First-principles data

Y5PtTe4(110) slab (#139), d_slab = 11.9 Å; r²SCAN+D3(BJ); N(E) within ~0.2 eV of EF 0.567 states/eV per atom
Ta2W2VC5 (#139); DFT (r2SCAN); N(E) within ~0.2 eV of EF 0.462 states/eV per atom
Ir3Zn2Ga(010) slab (#65), d_slab = 19.1 Å; DFT (LDA); N(E) within ~0.2 eV of EF 0.566 states/eV per atom
U2RuC2(001) slab (#139), d_slab = 18.5 Å; DFT (PBEsol); N(E) within ~0.2 eV of EF 1.470 states/eV per atom; degree of spin polarisation around EF 38.24 %; maximum site-projected spin moment 0.825 μB
Fe4Pt5Ni (#123); DFT (PBEsol); N(E) within ~0.2 eV of EF 0.881 states/eV per atom; degree of spin polarisation around EF -30.46 %; Hill shear modulus 107.6 GPa; aggregate Young's modulus Y (VRH) 280.0 GPa; elastic stiffness c11 433.7 GPa; elastic stiffness c12 101.0 GPa
YTaGe(100) slab (#129), d_slab = 4.0 Å; vdW-DF3-opt1; N(E) within ~0.2 eV of EF 1.223 states/eV per atom
VMnFeGa(110) slab (#216), d_slab = 6.0 Å; DFT (PBEsol) (remark: doubtful); N(E) within ~0.2 eV of EF 0.895 states/eV per atom; degree of spin polarisation around EF -37.08 %; maximum site-projected spin moment 2.744 μB
LaRhSn2(100) slab (#63), d_slab = 11.3 Å; r²SCAN+D3(BJ)-ATM; N(E) within ~0.2 eV of EF 0.645 states/eV per atom